[r²SCAN] Ge4SiSn3 (Amm2, orthorhombic): density of electronic states g(E) within roughly 0.4 eV on either side of the Fermi level = 0.072 states/eV per atom
[r²SCAN] GaSb2Ti5 (I4/mcm, tetragonal): density of electronic states g(E) within roughly 0.4 eV on either side of the Fermi level = 0.807 states/eV per atom
[optB86b-vdW] Al5PdY (P4/mmm, tetragonal): density of electronic states g(E) within roughly 0.4 eV on either side of the Fermi level = 0.317 states/eV per atom
[GGA-PBEsol] CdPb2SnTe4 (P4mm, tetragonal), substitutional Bi impurity at the Te site (Bi_{Te}) (next to 1 Cd, 1 Pb and 4 Sn), 1 of 16 replaced: density of electronic states g(E) within roughly 0.4 eV on either side of the Fermi level = 0.235 states/eV per atom
[AM05] Cu2HfSi2 (I4/mmm, tetragonal), substitutional Pb impurity at the Si site (Pb_{Si}), 1 of 10 replaced: density of electronic states g(E) within roughly 0.4 eV on either side of the Fermi level = 0.292 states/eV per atom
[GGA-PBEsol] trigonal BaSi2 (P-3m1): density of electronic states g(E) within roughly 0.4 eV on either side of the Fermi level = 0.341 states/eV per atom, VRH shear modulus G = 40.81 GPa, Hill-averaged Young's modulus = 98.38 GPa, elastic stiffness coefficient c11 = 123.3 GPa, elastic stiffness coefficient c12 = 34.79 GPa, elastic stiffness coefficient c13 = 30.52 GPa
[r²SCAN] Pd3Se2 (R3, rhombohedral), substitutional P impurity at the Se site (P_{Se}), 1 of 14 replaced: density of electronic states g(E) within roughly 0.4 eV on either side of the Fermi level = 0.400 states/eV per atom
[HSE] CoGaSc2 (P4/mmm, tetragonal), neutral missing Sc atom (v_{Sc}), 32 atoms per supercell: density of electronic states g(E) within roughly 0.4 eV on either side of the Fermi level = 0.342 states/eV per atom, near-EF spin polarization = 30.45 %, net spin magnetization integrated over the cell = 7.984 μ_B, largest local spin magnetic moment μ_spin = 1.748 μ_B
[LDA] Hf2S (P63/mmc), C substituting for S, 1 in 8: density of electronic states g(E) within roughly 0.4 eV on either side of the Fermi level = 0.431 states/eV per atom
[HSE] La8Sn5Te (I-4, tetragonal), neutral missing Sn atom (v_{Sn}) (site 2 of 2), 28 atoms per supercell: density of electronic states g(E) within roughly 0.4 eV on either side of the Fermi level = 0.792 states/eV per atom
[MGGAC] L1₂-ordered AgPt3: density of electronic states g(E) within roughly 0.4 eV on either side of the Fermi level = 0.769 states/eV per atom
[r²SCAN] Al9MoNb2 (C2/m, monoclinic), neutral antisite Nb on the Al sublattice (Nb_{Al}) (site 3 of 5), 36 atoms per supercell: density of electronic states g(E) within roughly 0.4 eV on either side of the Fermi level = 0.326 states/eV per atom, near-EF spin polarization = 5.90 %, net spin magnetization integrated over the cell = 1.55 μ_B, largest local spin magnetic moment μ_spin = 0.503 μ_B